Computed values

* zinc-blende gallium phosphide, complex formed by a Si dopant on a Ga site and an O dopant on a P site, charge +1, spin 1/2, about Cs symmetry, nucleus: Ga with 4 P at 2.36 to 2.39 Å, 3.82 Å from the atom with the most spin, mean of 2 alike: r2SCAN on HSE06 geometries (remark: this charge is never the stable one; the isotropic part lacks core polarization; in a test radical the isotropic part was over 25% off the all-electron value) ⁶⁹Ga isotropic hyperfine coupling 54.4 MHz, ⁶⁹Ga anisotropic hyperfine parameter b (A∥ = a + 2b) 2.21 MHz
* wurtzite GaN (P63mc), B on Ga's site next to Sc on Ga's site, charge +1, spin 1/2, about Cs symmetry, nucleus: Ga with 4 N at 1.92 to 1.94 Å, 1.94 Å from the atom with the most spin, mean of 2 alike: PBEsol on HSE06 geometries (remark: the isotropic part lacks core polarization) ⁶⁹Ga isotropic hyperfine coupling -82.7 MHz, ⁶⁹Ga anisotropic hyperfine parameter b (A∥ = a + 2b) -1.93 MHz
* zinc-blende gallium arsenide (F4̄3m, No. 216), complex formed by an As vacancy and Ga on the As site, charge +2, spin 1/2, about Cs symmetry, nucleus: Ga with 4 Ga at 2.35 to 2.46 Å, part of the defect and with the most spin: r2SCAN on HSE06 geometries (remark: probably depends on the cell's size; the isotropic part lacks core polarization; in a test radical the isotropic part was over 25% off the all-electron value) ⁶⁹Ga isotropic hyperfine coupling -122 MHz, ⁶⁹Ga anisotropic hyperfine parameter b (A∥ = a + 2b) 75.0 MHz
* monoclinic gallium oxide, complex formed by a Fe dopant on a Ga site and a Cl dopant on an O site, charge +1, spin 5/2, on the O site with 3 Ga at a mean 1.91 Å and the Ga site with 6 O at a mean 2.00 Å, about C1 symmetry, nucleus: Ga with 4 O at 1.83 to 1.86 Å, 3.38 Å from the atom with the most spin: PBEsol on HSE06 geometries (remark: the isotropic part lacks core polarization) ⁶⁹Ga isotropic hyperfine coupling 11.5 MHz, ⁶⁹Ga anisotropic hyperfine parameter b (A∥ = a + 2b) 0.98 MHz
* monoclinic InGaZnO₄ (IGZO) (P2/m, No. 10), Rh dopant on a Ga site, Ga and Zn ordered in rows, charge -1, spin 1/2, about Cs symmetry, nucleus: Ga with 5 O at 1.92 to 1.98 Å, 3.1 Å from the atom with the most spin: PBEsol on HSE06 geometries (remark: the isotropic part lacks core polarization) ⁶⁹Ga isotropic hyperfine coupling -20.6 MHz, ⁶⁹Ga anisotropic hyperfine parameter b (A∥ = a + 2b) 0.42 MHz